DFT results

Q: What does HSE06 give for HfZr5Fe8In2 (C2/m)?
A: The DOS within ~0.4 eV of EF is 0.396 states/eV per atom and the ΔE_mix vs. R-3m Hf3Fe4In and R-3m Zr3Fe4In is -5.458 meV per atom.

Task: estimate the LDA result for W6IrAl (Pm-3).
Answer: DOS within ~0.4 eV of EF 0.776 states/eV per atom

Q: What does rMGGAC give for a neutral Sr vacancy in Sr2Pt3PdAl4 (P-4m2) (30-atom cell)?
A: The DOS within ~0.4 eV of EF is 0.440 states/eV per atom.

Q: What does vdW-DF give for tungsten at the chromium position (WCr) in CrAl3 (I4/mmm) (1 out of 8)?
A: The DOS within ~0.4 eV of EF is 0.392 states/eV per atom, the near-EF spin polarization is -6.22 %, the total magnetization of the cell is 0.942 Bohr magnetons and the largest single-site spin moment (m_max) is 2.342 Bohr magnetons.

Task: estimate the BEEF-vdW result for a neutral palladium monovacancy (VPd) (11-fold site) in SrPd6Si4 (P-6m2) (supercell of 33 atoms).
Answer: DOS within ~0.4 eV of EF 0.390 states/eV per atom

Q: What does r2SCAN give for CaZnGe (P6_3/mmc)?
A: The DOS within ~0.4 eV of EF is 0.232 states/eV per atom.

Q: What does optB86b-vdW give for iron at the manganese position (FeMn) in TiMoMn4 (F-43m) (1 out of 16)?
A: The DOS within ~0.4 eV of EF is 1.462 states/eV per atom.

Task: estimate the PBEsol result for selenium at the oxygen position (SeO) (4-fold site) in La2Ni2O5 (C2/c) (1 out of 20) (remark: doubtful: the moment doesn't fit the electron count, so bands are partly filled on this k-mesh).
Answer: DOS within ~0.4 eV of EF 0.277 states/eV per atom, near-EF spin polarization -40.30 %, total magnetization of the cell 5.368 Bohr magnetons and largest single-site spin moment (m_max) 1.046 Bohr magnetons

Task: estimate the r2SCAN result for a neutral titanium monovacancy (v_{Ti}) in TiV2Co9 (P4/mmm) (supercell of 48 atoms) (remark: doubtful).
Answer: DOS within ~0.4 eV of EF 0.731 states/eV per atom, near-EF spin polarization -86.10 %, total magnetization of the cell 29.5 Bohr magnetons and largest single-site spin moment (m_max) 1.508 Bohr magnetons

Q: What does vdW-DF2 give for Pd5Se4 (P21/c)?
A: The DOS within ~0.4 eV of EF is 0.565 states/eV per atom.

Task: estimate the optPBE-vdW result for a neutral C vacancy in NbMo3C2N2 (P-6m2) (32-atom cell).
Answer: DOS within ~0.4 eV of EF 0.346 states/eV per atom

Q: What does HISS give for scandium at the hafnium position (ScHf) in HfPd6Al (P4/mmm) (1 out of 4)?
A: The DOS within ~0.4 eV of EF is 0.284 states/eV per atom.